First-principles data

Al3Sc (Pm-3m), free-standing 1.31 nm diameter [111] nanowire, 56 atoms per repeat, as Al42Sc14, 300 K, current along the wire / RPBE on rescaled r2SCAN geometries (remark: not checked against measurements) / ballistic Landauer conductance 3.53 G₀ / Sharvin conductance per unit area 0.198 ×10¹⁵ S/m² / ballistic conductance per area normalized to the bulk value 0.370 / relative conductivity σ/σ_bulk (constant-τ approximation, same τ for both) 0.102
tantalum (#229), free-standing wire, 1.09 nm across and running along [110],, longitudinal transport at 300 K, 24 atoms per period / r2SCAN meta-GGA (remark: not checked against measurements; magnetic here, unlike the bulk, perhaps spuriously; functionals differ widely on its moments) / ballistic Landauer conductance 5.38 G₀ / Sharvin conductance per unit area 0.449 ×10¹⁵ S/m² / ballistic conductance per area normalized to the bulk value 0.264 / relative conductivity σ/σ_bulk (constant-τ approximation, same τ for both) 0.112 / percentage of ballistic conductance from the spin channel that dominates transport 50 %
tantalum arsenide (#109), free-standing wire, 1.28 nm across and running along [110],, 36 atoms/cell, cell formula Ta18As18, 300 K, I ∥ wire axis / RPBE on rescaled r2SCAN geometries (remark: not checked against measurements; partly reconstructed from the ideal cut; the k-mesh may miscount a channel) / ballistic conductance at -0.2 eV relative to the Fermi level 4.96 G₀ / ballistic conductance at -0.1 eV relative to the Fermi level 4.51 G₀ / ballistic conductance at +0.1 eV relative to the Fermi level 4.07 G₀ / ballistic conductance at +0.2 eV relative to the Fermi level 3.33 G₀
NiAl (Pm-3m), free-standing 0.46 nm diameter [100] nanowire, 4 atoms per repeat, as Al2Ni2, 300 K, current along the wire / PBEsol on rescaled r2SCAN geometries (remark: not checked against measurements; the relaxation wasn't fully converged; its moments gain little, and may vanish with more k-points) / ballistic conductance at -0.2 eV relative to the Fermi level 2.18 G₀ / ballistic conductance at -0.1 eV relative to the Fermi level 3.29 G₀ / ballistic conductance at +0.1 eV relative to the Fermi level 4.88 G₀ / ballistic conductance at +0.2 eV relative to the Fermi level 4.89 G₀